First-principles data

At the HISS level, interstitial H near the interface of amorphous La2O3 on amorphous HfO2 (5.2 Å into the amorphous HfO2 from interface 1, bonded to 1 O at charge +1, bonded to 3 Hf at charge -1) (remark: one site in one model; shallow levels aren't counted) shows a thermodynamically stable charge state with E$_F$ at the valence band maximum of amorphous La$_2$O$_3$ of 1 e and a charge state of lowest formation energy at the conduction band minimum of amorphous La$_2$O$_3$ of -1 e.